DFT results

Formula	Symmetry	System	Theory	Result
Al4 As1 Ga1 P4	No. 82	-	HSE06	computed E_g 2.25 eV
Al1 Ga2 N4 Sc1	No. 6	-	r²SCAN	atomic volume 11.9 A^3/atom
Ge1 Ta1 Ti1	No. 139	-	r²SCAN	atomic volume 17.1 A^3/atom
Br2 Cl4 Cs1 Nb1 Rb1	No. 119	-3% uniaxial strain along [001]	SevenNet-l3i5 (machine-learned potential)	strain energy 0.605 meV/atom; tension-positive uniaxial stress -0.183 GPa